Within GGA-PBEsol, InAl<sub>2</sub>B<sub>3</sub>Sb<sub>5</sub>As (P1, No. 1) is found to have a ΔE<sub>mix</sub> vs. Cm Al<sub>2</sub>InB<sub>3</sub>Sb<sub>6</sub> and Cm Al<sub>2</sub>InB<sub>3</sub>As<sub>6</sub> of -38.53 meV atom⁻¹.